Computed values

With DFT (PBEsol), we obtain for antifluorite potassium telluride a calculated direct band gap of 2.218 eV.